Computed values

RPBE predicts that CoB (Pnma) (pH: 7.4) has a potential at which OH adsorbs of -0.08 V and an electrosorption valency of OH of -1.1.